We ran r²SCAN+rVV10//rev-vdW-DF2 on adsorbed CH3C(CH2)NH2 → adsorbed CH2C(CH2)NH2 + adsorbed H on η2-CuAl(001) with Al/Cu termination, lattice axes labelled so that b < c < a (remark: not checked against measurements) and found that its reaction energy (each species adsorbed separately) is 0.27 eV.
When the reaction H(surface) + 1/2 I2(g) → I(surface) + 1/2 H2(g) on Si(110):H, one H on each top Si atom, after substituting I for 9.6 H per nm² (1.25 nm² cell) is calculated with rev-vdW-DF2//r²SCAN+rVV10 (remark: r2SCAN+rVV10 missed its lab check on metals; a rebuilt layer, which a real surface needn't reach), the mean reaction energy (from zero up to this coverage) is -0.52 eV.